First-principles data

Formula	Space group	Case	Method	Remark	Result	observed
Ge1 O4 Sr2	P21/c	Fe_Ge defect, 1 of 4 replaced	r²SCAN	-	a-axis length 5.894 Å; unit-cell parameter b 7.253 Å; lattice parameter c 10.99 Å; average distance from the dopant site to its 4 nearest neighbors 1.781 Å; relative change in mean atomic volume -0.078 %	-
(11-20) ordered YCuGe0.5Sn0.5 surface	P3m1	6.5 Å thick film	GGA-PBEsol	-	N(E) within ~0.2 eV of EF 0.640 states/eV per atom	-
FeBi2	I4/mcm	-	WC	-	net magnetization 0.8 Bohr magnetons per atom	-
CoI3	R-3	sheet, 1 layer	GGA-PBEsol	doubtful	average electron effective mass 6.10 mₑ	-
Au1 Ba2 Sr1	P4/mmm	La_Ba defect, 1 of 16 replaced	HSE	-	N(E) within ~0.4 eV of EF 0.880 states/eV per atom	-
HfWO4	P4/nmm	(100) surface, 5.3 Å film	DFT-LDA	doubtful: the cells may differ in a second way, such as a distortion that only some of them made, so their differences needn't come from the stated change	work function 3.4 eV	-
Bi1 Br1 Se1	P63mc	isolated sheet, thickness 1 layer	HSE12	doubtful	ionization energy 7.2 eV	-
Mg2Hg4S2Te3Se	P1	-	PET-OMat-S+D3(BJ) (machine-learned potential)	-	formation enthalpy -0.4 eV/atom	-
(100) Ag1 Cs3 F4 surface	Immm	4.0 Å thick film	GGA-PBEsol	-	surface energy γ 0.1 J m⁻²	-
Au2 Gd1 Si2	I4/mmm	-	r²SCAN	-	net magnetization 1.4 Bohr magnetons per atom	-
Co4 Ge6 Mn1	I-42m	-	optB86b-vdW	-	N(E) within ~0.4 eV of EF 0.429 states/eV per atom; spin polarization P close to the Fermi level -18.70 %; max. atomic spin moment ms 3.875 Bohr magnetons	-
ordered W0.5Mo0.5Se2	R3m	neutral V_Se defect (site 3 of 4), supercell size: 24 atoms, reference: pure elements	r²SCAN	doubtful: it includes the strain energy of another functional's geometry	defect formation enthalpy ΔHf 3.0 eV	-
Ga2Al3PAs4	R3m	(11-20) surface, 8.0 Å film	HISS	-	ionization energy 6.0 eV	-
Ir3 Rh1 Si4	Pm	neutral Ir_i defect, supercell size: 32 atoms, reference: pure elements	MS-B86bl	doubtful: it includes the strain energy of another functional's geometry	defect formation enthalpy ΔHf 3.0 eV	-
(10-10) In3 La3 Pt2 Rh1 surface	P-62m	13.3 Å thick film	HSE	-	theoretical band gap 0.0 eV	-
Au4 Ca3 In2 Zn2	P-3m1	neutral In_Au defect (8-fold site), 33-atom simulation cell	HSE	-	N(E) within ~0.4 eV of EF 0.392 states/eV per atom	-
Pt4 Sb4 Zr3	I-42m	neutral V_Zr defect (site 1 of 2), supercell size: 33 atoms, reference: pure elements	rev-vdW-DF2	doubtful: it includes the strain energy of another functional's geometry	defect formation enthalpy ΔHf 4.6 eV	-
Cd2ZnS2Te	Cm	(010) surface, 4.1 Å film	r²SCAN	-	ionization energy 6.0 eV	-
Ag1 Cu4 Pd1 Sn2	Pm	neutral V_Cu defect (site 3 of 4), 32-atom simulation cell	optPBE-vdW	-	N(E) within ~0.4 eV of EF 0.324 states/eV per atom	-
alpha-Sr2VO4	I4/mmm	-	rev-vdW-DF2	doubtful: differences from other cells or methods may come from unequal k-meshes, smearings or other settings	net magnetization 0.1 Bohr magnetons per atom	-
O2 V1	P-1	-	r²SCAN	-	a-axis length 4.847 Å; unit-cell parameter b 5.200 Å; lattice parameter c 5.889 Å; D_calc 3.938 g/cm³; average nearest-neighbor distance ⟨dNN⟩ 1.746 Å; shortest interatomic distance 1.665 Å	O2 V1 (P21/c): density = 4.65 g/cm³ (specific gravity)
Ga2Al5P7	R3m	As substituting for P (site 5 of 7), 1 in 21	PET-OMat-S (machine-learned potential)	-	substitutional energy 0.3 eV	-
Zr4Sn2CN	P-3m1	(11-20) surface, 8.3 Å film	DFT-LDA	-	theoretical band gap 0.0 eV	-
(110) Ag1 Mg2 Ni1 surface	P4/mmm	19.5 Å thick film	mBEEF	doubtful: it includes the strain energy of another functional's geometry	surface energy γ 1.1 J m⁻²	-